Simulation summary

Be2Y2SiO7 (P-421m), (100) surface, 3.6 Å film
functional: PBEsol
electron affinity: 2.16 eV